Q: What does r²SCAN give for In<sub>3</sub>AlPAs<sub>3</sub> in #25 (remark: without LO-TO splitting)?
A: The maximum zone-center phonon frequency (no LO-TO splitting) is 377 1/cm.

Q: What does r²SCAN give for ordered W<sub>0.75</sub>Mo<sub>0.25</sub> in #223?
A: The average volume per atom is 16.1 Å³ per atom.

Q: What does r2SCAN+D3(BJ) give for WVS2Se2 in P3m1 (remark: without LO-TO splitting)?
A: The maximum zone-center phonon frequency (no LO-TO splitting) is 425 1/cm.

Task: estimate the MACE-MPA-0 (machine-learned potential) result for Cs2TlTaSe4 in I-42m (remark: without LO-TO splitting).
Answer: maximum zone-center phonon frequency (no LO-TO splitting) 254 1/cm

Q: What does PBEsol give for Ru<sub>2</sub>CoCu in #166?
A: The bulk modulus B<sub>0</sub> is 263 GPa.

Task: estimate the PBEsol result for ScAu<sub>4</sub>Al in #216.
Answer: formation energy per atom -0.27 eV per atom

Q: What does HSE06 give for Cs<sub>3</sub>KAu<sub>2</sub>Bi<sub>2</sub> in #6?
A: The formation energy per atom is -0.48 eV per atom.

Task: estimate the r²SCAN result for ordered Ba<sub>0.5</sub>Sr<sub>0.5</sub> in #221.
Answer: density of electronic states g(E) within roughly 0.2 eV on either side of the Fermi level 1.486 states/eV per atom, average electron speed at the Fermi level 2.569 10⁵ m/s, ħω_p (directional average) 2.280 eV and mean ρ<sub>0</sub> × λ over crystal directions 32.58 10⁻¹⁶ Ω m²